Calculated properties

- GaAl7N8 in No. 8, magnesium substitutional on gallium, alloy with an ordered atomic arrangement: HSE (remark: a further charge may be stable; not checked against measurements) highest stable charge 0.00 e, lowest stable charge -1 e
- h-BN in No. 194, iron interstitial: HSE (remark: a lower state may be missing; this method missed its lab check) highest stable charge 2 e, lowest stable charge 0.00 e
- MgO in Fm-3m, interstitial F: HSE (remark: a lower state may be missing; the guest may have taken a host atom's site; a charge may not be stable; a further charge may be stable; this method missed its lab check) highest stable charge 1 e
- wurtzite BeO in No. 186, arsenic substitutional on beryllium: r2SCAN with HSE06 band edges (remark: a further charge may be stable) highest stable charge 3 e, lowest stable charge -5 e
- zinc blende AlSb, chlorine substitutional on antimony: HSE highest stable charge 2 e
- zinc-blende ZnSe in F-43m, In on Zn's site: DD-RSH-CAM (remark: a charge may not be stable; a further charge may be stable; this method missed its lab check) highest stable charge 1 e, lowest stable charge -1 e
- B4C in No. 8, chromium interstitial: r2SCAN with HSE06 band edges (remark: a lower state may be missing; a charge may not be stable) highest stable charge 3 e
- cubic AlAs, phosphorus interstitial: HSE (remark: a lower state may be missing; the guest may have taken a host atom's site; a further charge may be stable; this method missed its lab check) highest stable charge 1 e